With r2SCAN shifted to the HSE06 gap + spin-orbit coupling, we obtain for CsK2Ag3Bi2 in R-3m, #166 a calculated onset energy in excess of the band gap Eg of 0.11 eV, an absorption threshold for vertical transitions at α = 10 μm⁻¹ of 1.81 eV, an absorption coefficient at 589 nm from direct transitions of 26 per μm and an ideal solar cell efficiency η (thickness L = 0.5 μm, direct absorption) of 28.9 %.